Computed values

Ba2ZrS4 in I4/mmm
functional: r2SCAN
atomic volume: 28.1 Å³ per atom